{"compound": "Nb15Ti", "space_group": "Pm-3m", "system": "neutral vacant Nb site (Va_Nb) (site 4 of 4), 32-atom supercell", "method": "DFT-r2SCAN", "density of states within about 0.4 eV of the Fermi level [states/eV per atom]": 1.265}
{"compound": "Y2SnS", "space_group": "I41/amd", "method": "DFT-r2SCAN", "density of states within about 0.4 eV of the Fermi level [states/eV per atom]": 0.228, "shear modulus (Hill average) [GPa]": 42.46, "Young's modulus (Hill average) [GPa]": 105.8, "elastic constant C11 [GPa]": 162.1, "elastic constant C12 [GPa]": 21.86, "elastic constant C13 [GPa]": 20.81}
{"compound": "Pd6Ca2Ge3", "space_group": "P31m", "method": "DFT-r2SCAN", "density of states within about 0.4 eV of the Fermi level [states/eV per atom]": 0.445}
{"compound": "6R-TaS2", "space_group": "R3m", "system": "Mo atom occupying a Ta lattice site (Mo_Ta) (site 1 of 2), substitution level 1/8", "method": "DFT (LDA)", "remark": "doubtful: the cells may differ in a second way, such as a distortion that only some of them made, so their differences needn't come from the stated change", "density of states within about 0.4 eV of the Fermi level [states/eV per atom]": 0.553}
{"compound": "SnLa3O3", "space_group": "C2/m", "method": "HSE03", "remark": "doubtful: the average over energy may be far from the value at the Fermi level itself, and can even change the other way", "density of states within about 0.4 eV of the Fermi level [states/eV per atom]": 0.185}
{"compound": "ScHfPt4In2", "space_group": "P-6m2", "system": "Ti substituting for Hf, 1 in 4", "method": "DFT-HSE06", "density of states within about 0.4 eV of the Fermi level [states/eV per atom]": 0.445}
{"compound": "KAg2", "space_group": "P63/mmc", "system": "Hf substituting for K, 1 in 12", "method": "WC", "density of states within about 0.4 eV of the Fermi level [states/eV per atom]": 0.379}
{"compound": "Ni3Sn", "space_group": "P63/mmc", "system": "Sb substituting for Sn, 1 in 6", "method": "DFT-HSE06", "density of states within about 0.4 eV of the Fermi level [states/eV per atom]": 0.403}
{"compound": "ordered ScTe0.5Se0.5", "space_group": "R3m", "method": "DFT-PBEsol", "density of states within about 0.4 eV of the Fermi level [states/eV per atom]": 0.442}
{"compound": "YLa2SbP", "space_group": "Pmc21", "method": "DFT-PBEsol", "density of states within about 0.4 eV of the Fermi level [states/eV per atom]": 0.817, "energy of mixing from La2YSb2 and La2YP2 in the P4/mbm structure [meV/atom]": 26.56}
{"compound": "Ni2CuPt6WMo2", "space_group": "Cmmm", "method": "DFT-PBEsol", "density of states within about 0.4 eV of the Fermi level [states/eV per atom]": 0.964, "energy of mixing from Mo2WPt6Cu3 and Mo2WPt6Ni3 in the Cmmm structure [meV/atom]": 7.134}
{"compound": "Ni2PtB", "space_group": "Cmcm", "system": "neutral O interstitial (O_i), 24-atom supercell", "method": "DFT-HSE06", "density of states within about 0.4 eV of the Fermi level [states/eV per atom]": 0.334}